Computed values

initially clean GaAs(110) after adsorption of 13.3 F atoms per nm² (1.35 nm² surface cell) was studied in r2SCAN+rVV10 (remark: a rebuilt layer, which a real surface needn't reach; from a provisional projection), where its initial-state average ICOHP of the back bonds to As left unbroken, for surface Ga that gains 1 added F neighbors equals -4.90 eV and its mean ICOHP of the intact Ga–As back bonds after modification, for surface Ga bonded to 1 added F equals -5.11 eV.